r2SCAN predicts that polar orthorhombic (Pca21) HfO2 ((001) film at +1% biaxial strain, uniform polarization reversal with oxygen crossing the cation planes, through Pbcm) (remark: not checked against measurements) has an activation barrier for ferroelectric switching of 186.9 meV per formula unit and a spontaneous polarisation along c, taken as half the switched charge of 70.6 μC/cm².

r²SCAN+rVV10 predicts that Pca2_1 ZrO2:(Y,Sc) with 6.25% Y and 6.25% Sc on the cation sublattice and 3.12% charge-compensating V_O on the O sublattice (fully relaxed, one Zr28Y2Sc2O62 SQS, uniform shift-across (SA) switching path through Pbcm, O passing through the cation planes) (remark: not checked against measurements; a more distorted form of the stress-free polar phase is lower) has an activation barrier for ferroelectric switching of 141.9 meV per formula unit, a ΔE between final and initial polarization states, E_final − E_initial, with dopants kept on their original sites of -2.1 meV per formula unit and a spontaneous polarisation along c, taken as half the switched charge of 70.4 μC/cm².

r²SCAN+rVV10 predicts that HfO2:(La,Nb) in the polar Pca2₁ phase, on 3.12% and 3.12% of cation sites respectively (fully relaxed, one Hf30LaNbO64 SQS, uniform shift-across (SA) switching path through Pbcm, O passing through the cation planes) (remark: not checked against measurements) has an activation barrier for ferroelectric switching of 158.3 meV per formula unit, a ΔE between final and initial polarization states, E_final − E_initial, with dopants kept on their original sites of 0.6 meV per formula unit and a spontaneous polarisation along c, taken as half the switched charge of 67.9 μC/cm².

PBEsol predicts that ytterbium-doped ZrO2 in the polar Pca2_1 phase, Yb on 6.25% of cation sites with compensating V_O on 1.56% of O sites (fully relaxed, one Zr30Yb2O63 SQS, uniform shift-across (SA) switching path through Pbcm, O passing through the cation planes) (remark: not checked against measurements) has an activation barrier for ferroelectric switching of 138.6 meV per formula unit, a ΔE between final and initial polarization states, E_final − E_initial, with dopants kept on their original sites of 2.0 meV per formula unit and a spontaneous polarisation along c, taken as half the switched charge of 66.3 μC/cm².

r2SCAN predicts that GaN (wurtzite), Sc content 33.3% of cation sites ((0001) film with εxx = εyy = +1% in the film plane, one Ga32Sc16N48 SQS supercell, all dipoles reversed together via the layered hexagonal structure) (remark: not checked against measurements) has an activation barrier for ferroelectric switching of 272.5 meV per formula unit and a ΔE between final and initial polarization states, E_final − E_initial, with dopants kept on their original sites of 0.7 meV per formula unit.

HSE06 on r²SCAN+rVV10 geometries gives the polar Pca2₁ phase of Hf0.5Zr0.5O2 with 12.5 cat.% La and F on 6.25% of anion sites (0 GPa, one Hf14Zr14La4O60F4 quasirandom supercell, spatially uniform +P to −P switching, tetragonal pathway) (remark: not checked against measurements; the tetragonal structure is distorted) an activation barrier for ferroelectric switching of 44.3 meV per formula unit.

r2SCAN gives GaN (wurtzite), Zn content 25% and Nb content 12.5% of cation sites (fully relaxed, one Ga30Zn12Nb6N48 SQS, uniform switching through the layered hexagonal (P6_3/mmc) structure) (remark: not checked against measurements) an activation barrier for ferroelectric switching of 285.2 meV per formula unit, a ΔE between final and initial polarization states, E_final − E_initial, with dopants kept on their original sites of -2.6 meV per formula unit and a spontaneous polarisation along c, taken as half the switched charge of 128.1 μC/cm².

r2SCAN predicts that the noncentrosymmetric orthorhombic Pca2₁ polymorph of Hf0.5Zr0.5O2 (0 GPa, one Hf16Zr16O64 quasirandom supercell, spatially uniform +P to −P switching, tetragonal pathway) (remark: not checked against measurements) has an activation barrier for ferroelectric switching of 61.1 meV per formula unit and a spontaneous polarisation along c, taken as half the switched charge of 52.0 μC/cm².

LDA predicts that Ce-alloyed polar Pca2₁ ZrO2 with Ce on 6.25% of cation sites ((111) film, 0% biaxial strain, one Zr30Ce2O64 SQS, lowest-barrier unconstrained switching path found, 32 f.u.) (remark: not checked against measurements) has an activation barrier for ferroelectric switching of 25.3 meV per formula unit.

r2SCAN predicts that magnesium-doped HfO2 in the polar Pca2_1 phase, Mg on 3.12% of cation sites with compensating V_O on 1.56% of O sites ((111) film, +1% biaxial strain, one Hf31MgO63 SQS, lowest-barrier unconstrained switching path found, 32 f.u.) (remark: not checked against measurements) has an activation barrier for ferroelectric switching of 60.0 meV per formula unit.

r2SCAN predicts that Ti-alloyed polar Pca2₁ Hf0.5Zr0.5O2 with Ti on 3.12% of cation sites (0 GPa, one Zr16Hf15TiO64 quasirandom supercell, spatially uniform +P to −P switching, tetragonal pathway) (remark: not checked against measurements) has an activation barrier for ferroelectric switching of 54.1 meV per formula unit, a ΔE between final and initial polarization states, E_final − E_initial, with dopants kept on their original sites of -0.1 meV per formula unit and a spontaneous polarisation along c, taken as half the switched charge of 51.3 μC/cm².

r2SCAN predicts that the noncentrosymmetric orthorhombic Pca2₁ polymorph of ZrO2 ((001) film, εxx = εyy = 0%, lowest unconstrained switching pathway found, 32 f.u. switched) (remark: not checked against measurements) has an activation barrier for ferroelectric switching of 34.6 meV per formula unit.

r²SCAN+rVV10 predicts that polar orthorhombic (Pca21) ZrO2 with Gd on 3.12% of the cation sites and F on 1.56% of the anion sites (stress-free, one quasi-random Zr31GdO63F cell, uniform polarization reversal with the polar and spacer layers swapping roles) (remark: not checked against measurements) has an activation barrier for ferroelectric switching of 47.5 meV per formula unit, a ΔE between final and initial polarization states, E_final − E_initial, with dopants kept on their original sites of 15.3 meV per formula unit and a spontaneous polarisation along c, taken as half the switched charge of 52.2 μC/cm².

r²SCAN+rVV10 gives yttrium-doped Hf0.5Zr0.5O2 in the polar Pca2_1 phase, Y on 6.25% of cation sites with compensating V_O on 1.56% of O sites (0 GPa, one Hf15Zr15Y2O63 quasirandom supercell, spatially uniform +P to −P switching, tetragonal pathway) (remark: not checked against measurements) an activation barrier for ferroelectric switching of 46.5 meV per formula unit, a ΔE between final and initial polarization states, E_final − E_initial, with dopants kept on their original sites of 16.5 meV per formula unit and a spontaneous polarisation along c, taken as half the switched charge of 48.8 μC/cm².

r2SCAN predicts that polar orthorhombic (Pca21) ZrO2 with Zn on 3.12% of the cation sites and compensating vacancies on 1.56% of the O sites (stress-free, one quasi-random Zr31ZnO63 cell, uniform polarization reversal with oxygen crossing the cation planes, through Pbcm) (remark: not checked against measurements) has an activation barrier for ferroelectric switching of 134.1 meV per formula unit, a ΔE between final and initial polarization states, E_final − E_initial, with dopants kept on their original sites of 0.0 meV per formula unit and a spontaneous polarisation along c, taken as half the switched charge of 67.3 μC/cm².

r2SCAN gives yttrium-doped ZrO2 in the polar Pca2_1 phase, Y on 6.25% of cation sites with compensating V_O on 1.56% of O sites ((111) film, +2% biaxial strain, one Zr30Y2O63 SQS, lowest-barrier unconstrained switching path found, 32 f.u.) (remark: not checked against measurements) an activation barrier for ferroelectric switching of 9.6 meV per formula unit.

r²SCAN+rVV10 gives Al0.75Sc0.25N (wurtzite), Gd content 12.5% of cation sites (fully relaxed, one Al30Sc12Gd6N48 SQS, uniform switching through the layered hexagonal (P6_3/mmc) structure) (remark: not checked against measurements) an activation barrier for ferroelectric switching of 136.0 meV per formula unit and a ΔE between final and initial polarization states, E_final − E_initial, with dopants kept on their original sites of 10.4 meV per formula unit.

r²SCAN+rVV10 gives GaN (wurtzite), Sc content 25% of cation sites ((0001) film, +3% biaxial strain, one Ga36Sc12N48 SQS, lowest-barrier unconstrained switching path found, 48 f.u.) (remark: not checked against measurements) an activation barrier for ferroelectric switching of 75.1 meV per formula unit.

r2SCAN gives strontium-doped ZrO2 in the polar Pca2_1 phase, Sr on 3.12% of cation sites with compensating V_O on 1.56% of O sites (-2% biaxially strained (001) film, disorder represented by a single Zr31SrO63 SQS, concerted polarization flip, polar and spacer layers exchanging roles) (remark: not checked against measurements) an activation barrier for ferroelectric switching of 50.8 meV per formula unit, a ΔE between final and initial polarization states, E_final − E_initial, with dopants kept on their original sites of 26.7 meV per formula unit and a spontaneous polarisation along c, taken as half the switched charge of 53.6 μC/cm².

r2SCAN predicts that Ce-alloyed polar Pca2₁ ZrO2 with Ce on 3.12% of cation sites (zero pressure, single Zr31CeO64 SQS realization, lowest switching path found with all atoms free to move independently, 32 f.u.) (remark: not checked against measurements) has an activation barrier for ferroelectric switching of 35.3 meV per formula unit.

r²SCAN+rVV10 predicts that polar orthorhombic (Pca21) ZrO2 with Ti on 6.25% of the cation sites ((001) film at +3% biaxial strain, one quasi-random Zr30Ti2O64 cell, uniform polarization reversal with oxygen crossing the cation planes, through Pbcm) (remark: not checked against measurements) has an activation barrier for ferroelectric switching of 155.8 meV per formula unit, a ΔE between final and initial polarization states, E_final − E_initial, with dopants kept on their original sites of 0.2 meV per formula unit and a spontaneous polarisation along c, taken as half the switched charge of 78.9 μC/cm².

HSE06 on r²SCAN+rVV10 geometries predicts that Pca2_1 ZrO2:(Ga,Sc) with 3.12% Ga and 3.12% Sc on the cation sublattice and 1.56% charge-compensating V_O on the O sublattice (σ = 0, one Zr30GaScO63 SQS supercell, coherent polarization reversal with polar/spacer layer exchange) (remark: not checked against measurements) has an activation barrier for ferroelectric switching of 34.0 meV per formula unit.

HSE06 on r²SCAN+rVV10 geometries gives aluminum-doped Hf0.5Zr0.5O2 in the polar Pca2_1 phase, Al on 6.25% of cation sites with compensating V_O on 1.56% of O sites (-3% biaxially strained (001) film, disorder represented by a single Hf15Zr15Al2O63 SQS, concerted polarization flip, polar and spacer layers exchanging roles) (remark: not checked against measurements) an activation barrier for ferroelectric switching of 49.4 meV per formula unit.

r²SCAN+rVV10 predicts that chromium-doped ZrO2 in the polar Pca2_1 phase, Cr on 12.5% of cation sites with compensating V_O on 3.12% of O sites (fully relaxed, one Zr28Cr4O62 SQS, uniform shift-across (SA) switching path through Pbcm, O passing through the cation planes) (remark: not checked against measurements; includes an atom's hop to another site) has an activation barrier for ferroelectric switching of 149.1 meV per formula unit, a ΔE between final and initial polarization states, E_final − E_initial, with dopants kept on their original sites of 23.2 meV per formula unit and a spontaneous polarisation along c, taken as half the switched charge of 75.0 μC/cm².

HSE06 on r²SCAN+rVV10 geometries gives nickel-doped HfO2 in the polar Pca2_1 phase, Ni on 9.38% of cation sites with compensating V_O on 4.69% of O sites (0 GPa, one Hf29Ni3O61 quasirandom supercell, spatially uniform +P to −P switching, tetragonal pathway) (remark: not checked against measurements; probably an upper bound; an electronic state is unsure) an activation barrier for ferroelectric switching of 36.9 meV per formula unit.

PBEsol gives ZrO2:(Lu,Ta) in the polar Pca2₁ phase, on 6.25% and 6.25% of cation sites respectively (0 GPa, one Zr28Lu2Ta2O64 quasirandom supercell, spatially uniform +P to −P switching, tetragonal pathway) (remark: not checked against measurements; probably an upper bound) an activation barrier for ferroelectric switching of 41.2 meV per formula unit.

r²SCAN+rVV10 gives Pca2₁ ZrO2 with an uncompensated oxygen-vacancy concentration of 3.12% of the O sublattice (tetragonal-phase-mediated homogeneous ferroelectric switching, Zr32O62 supercell, zero external stress) (remark: not checked against measurements) an activation barrier for ferroelectric switching of 43.7 meV per formula unit, a ΔE between final and initial polarization states, E_final − E_initial, with dopants kept on their original sites of 0.1 meV per formula unit and a spontaneous polarisation along c, taken as half the switched charge of 55.6 μC/cm².

PBEsol predicts that wurtzite AlN with Lu on 8.33% of the cation sites ((0001) film at +2% biaxial strain, one quasi-random Al44Lu4N48 cell, lowest unconstrained path found for polarization reversal in 48 formula units) (remark: not checked against measurements) has an activation barrier for ferroelectric switching of 69.0 meV per formula unit.

HSE06 on r²SCAN+rVV10 geometries predicts that AlN (wurtzite), Gd content 8.33% of cation sites ((0001) film, 0% biaxial strain, one Al44Gd4N48 SQS, lowest-barrier unconstrained switching path found, 48 f.u.) (remark: not checked against measurements) has an activation barrier for ferroelectric switching of 68.3 meV per formula unit.

PBEsol gives Y-doped polar orthorhombic (Pca2_1) ZrO2 with Y on 6.25% of cation sites, compensating vacancies on 1.56% and uncompensated vacancies on 1.56% of the O sites (σ = 0, one Zr30Y2O62 SQS supercell, coherent polarization reversal with polar/spacer layer exchange) (remark: not checked against measurements) an activation barrier for ferroelectric switching of 30.0 meV per formula unit, a ΔE between final and initial polarization states, E_final − E_initial, with dopants kept on their original sites of 6.6 meV per formula unit and a spontaneous polarisation along c, taken as half the switched charge of 52.4 μC/cm².

r2SCAN gives Pca2₁ HfO2 with an uncompensated oxygen-vacancy concentration of 4.69% of the O sublattice (Hf32O61 simulation cell under stress-free conditions, homogeneous 180° switching with the roles of the ferroelectric and spacer layers reversed) (remark: not checked against measurements) an activation barrier for ferroelectric switching of 78.2 meV per formula unit, a ΔE between final and initial polarization states, E_final − E_initial, with dopants kept on their original sites of 21.8 meV per formula unit and a spontaneous polarisation along c, taken as half the switched charge of 52.8 μC/cm².

r2SCAN predicts that polar orthorhombic (Pca21) Hf0.5Zr0.5O2 with Sc on 6.25% of the cation sites and compensating vacancies on 1.56% of the O sites ((111) film at -2% biaxial strain, one quasi-random Hf15Zr15Sc2O63 cell, uniform polarization reversal through the tetragonal structure) (remark: not checked against measurements) has an activation barrier for ferroelectric switching of 35.9 meV per formula unit, a ΔE between final and initial polarization states, E_final − E_initial, with dopants kept on their original sites of 4.4 meV per formula unit and a spontaneous polarisation along c, taken as half the switched charge of 51.7 μC/cm².